DFT results

DFT-r2SCAN gives C1 Sc1 Sn2 Y3 [Immm] an absorption of a small sphere in water (400 to 700 nm) of 17 μm²/μm³ and an absorption of a small sphere in water (700 to 1350 nm) of 4.3 μm²/μm³. DFT-r2SCAN gives Ag2 Ge4 Hf1 Ti1 [P4mm] an absorption of a small sphere in water (400 to 700 nm) of 13 μm²/μm³ and an absorption of a small sphere in water (700 to 1350 nm) of 3.8 μm²/μm³. DFT-r2SCAN predicts that Ba1 Ca1 Cu1 Ge2 Si1 [Fmmm] has an absorption of a small sphere in water (400 to 700 nm) of 11 μm²/μm³ and an absorption of a small sphere in water (700 to 1350 nm) of 5.1 μm²/μm³. DFT-r2SCAN predicts that Au2 Rh1 Sc1 [I4/mmm] has an absorption of a small sphere in water (400 to 700 nm) of 9.9 μm²/μm³ and an absorption of a small sphere in water (700 to 1350 nm) of 5.2 μm²/μm³. DFT-r2SCAN gives Pd1 Pr1 Sn1 [Pnma] an absorption of a small sphere in water (400 to 700 nm) of 17 μm²/μm³ and an absorption of a small sphere in water (700 to 1350 nm) of 7.6 μm²/μm³. DFT-r2SCAN predicts that Hf1 Pd5 Zn4 [P4/mmm] has an absorption of a small sphere in water (400 to 700 nm) of 27 μm²/μm³ and an absorption of a small sphere in water (700 to 1350 nm) of 4.1 μm²/μm³. r2SCAN+rVV10 gives La6SbS5 [C2/m] an absorption of a small sphere in water (400 to 700 nm) of 21 μm²/μm³ and an absorption of a small sphere in water (700 to 1350 nm) of 25 μm²/μm³. DFT-r2SCAN gives Hf1 Ni1 Pt1 Rh1 [Pmmm] an absorption of a small sphere in water (400 to 700 nm) of 7.1 μm²/μm³ and an absorption of a small sphere in water (700 to 1350 nm) of 3.7 μm²/μm³. r2SCAN+rVV10 gives Nb1 Se4 V1 [P-6m2] an absorption of a small sphere in water (400 to 700 nm) of 7.7 μm²/μm³ and an absorption of a small sphere in water (700 to 1350 nm) of 2.7 μm²/μm³. DFT-r2SCAN predicts that Hf2Ta2Rh [I4/mmm] has an absorption of a small sphere in water (400 to 700 nm) of 14 μm²/μm³ and an absorption of a small sphere in water (700 to 1350 nm) of 4.8 μm²/μm³. DFT-r2SCAN predicts that Ir1 Mn2 Ru1 Si2 Ti2 [P-4m2] has an absorption of a small sphere in water (400 to 700 nm) of 5.6 μm²/μm³ and an absorption of a small sphere in water (700 to 1350 nm) of 0.88 μm²/μm³. DFT-r2SCAN gives Cu3 Rh1 Sr4 [Pmm2] an absorption of a small sphere in water (400 to 700 nm) of 26 μm²/μm³ and an absorption of a small sphere in water (700 to 1350 nm) of 8.7 μm²/μm³. r2SCAN+rVV10 gives As2 Se3 [P-31c] an absorption of a small sphere in water (400 to 700 nm) of 7.9 μm²/μm³ and an absorption of a small sphere in water (700 to 1350 nm) of 2.2 μm²/μm³. DFT-r2SCAN predicts that Al6 Ga2 Pt1 [Immm] has an absorption of a small sphere in water (400 to 700 nm) of 6.0 μm²/μm³ and an absorption of a small sphere in water (700 to 1350 nm) of 5.5 μm²/μm³. DFT-r2SCAN gives Hf2GaN [R3m] an absorption of a small sphere in water (400 to 700 nm) of 14 μm²/μm³ and an absorption of a small sphere in water (700 to 1350 nm) of 5.4 μm²/μm³. DFT-r2SCAN gives Au3 Ga5 Sr1 [Cmcm] an absorption of a small sphere in water (400 to 700 nm) of 12 μm²/μm³ and an absorption of a small sphere in water (700 to 1350 nm) of 3.5 μm²/μm³. DFT-r2SCAN gives Al1 Ba1 O8 V2 [P-3m1] an absorption of a small sphere in water (400 to 700 nm) of 1.2 μm²/μm³ and an absorption of a small sphere in water (700 to 1350 nm) of 2.2 μm²/μm³. DFT-r2SCAN gives Au3 Cu2 La2 [Cmcm] an absorption of a small sphere in water (400 to 700 nm) of 23 μm²/μm³ and an absorption of a small sphere in water (700 to 1350 nm) of 5.4 μm²/μm³. DFT-r2SCAN predicts that HfAuZn2 [Cmcm] has an absorption of a small sphere in water (400 to 700 nm) of 16 μm²/μm³ and an absorption of a small sphere in water (700 to 1350 nm) of 5.4 μm²/μm³. DFT-r2SCAN predicts that Ga3 Mg1 Pd4 Sr2 [P-4m2] has an absorption of a small sphere in water (400 to 700 nm) of 34 μm²/μm³ and an absorption of a small sphere in water (700 to 1350 nm) of 4.2 μm²/μm³. DFT-r2SCAN gives Mn1 Nb1 Zr1 [I4mm] an absorption of a small sphere in water (400 to 700 nm) of 13 μm²/μm³ and an absorption of a small sphere in water (700 to 1350 nm) of 3.4 μm²/μm³. DFT-r2SCAN gives Bi1 In4 Pd15 [P4/mmm] an absorption of a small sphere in water (400 to 700 nm) of 15 μm²/μm³ and an absorption of a small sphere in water (700 to 1350 nm) of 3.6 μm²/μm³. DFT-r2SCAN gives As1 Zr2 [I4/mmm] an absorption of a small sphere in water (400 to 700 nm) of 18 μm²/μm³ and an absorption of a small sphere in water (700 to 1350 nm) of 4.8 μm²/μm³. DFT-r2SCAN gives Ca2 Rh5 Si2 Ti1 [P4/mbm] an absorption of a small sphere in water (400 to 700 nm) of 15 μm²/μm³ and an absorption of a small sphere in water (700 to 1350 nm) of 6.5 μm²/μm³. DFT-r2SCAN predicts that Ge1 Rh2 Si1 Sr1 [P4/nmm] has an absorption of a small sphere in water (400 to 700 nm) of 25 μm²/μm³ and an absorption of a small sphere in water (700 to 1350 nm) of 5.0 μm²/μm³. DFT-r2SCAN gives Au1 Si1 Y1 [P63/mmc] an absorption of a small sphere in water (400 to 700 nm) of 22 μm²/μm³ and an absorption of a small sphere in water (700 to 1350 nm) of 6.3 μm²/μm³. r2SCAN+rVV10 predicts that Ba2 Rh3 [P-3m1] has an absorption of a small sphere in water (400 to 700 nm) of 20 μm²/μm³ and an absorption of a small sphere in water (700 to 1350 nm) of 4.9 μm²/μm³. r2SCAN+rVV10 gives K1 Se6 Zr2 [Immm] an absorption of a small sphere in water (400 to 700 nm) of 16 μm²/μm³ and an absorption of a small sphere in water (700 to 1350 nm) of 2.2 μm²/μm³. DFT-r2SCAN predicts that Ir1 Pd1 Zn1 Zr1 [F-43m] has an absorption of a small sphere in water (400 to 700 nm) of 16 μm²/μm³ and an absorption of a small sphere in water (700 to 1350 nm) of 6.5 μm²/μm³. DFT-r2SCAN predicts that La3Ga2Al [P4/mmm] has an absorption of a small sphere in water (400 to 700 nm) of 14 μm²/μm³ and an absorption of a small sphere in water (700 to 1350 nm) of 3.1 μm²/μm³. DFT-r2SCAN gives In1 Ni5 Si1 [P4/mmm] an absorption of a small sphere in water (400 to 700 nm) of 21 μm²/μm³ and an absorption of a small sphere in water (700 to 1350 nm) of 3.8 μm²/μm³. DFT-r2SCAN predicts that SrGaGe [P63/mmc] has an absorption of a small sphere in water (400 to 700 nm) of 13 μm²/μm³ and an absorption of a small sphere in water (700 to 1350 nm) of 7.0 μm²/μm³.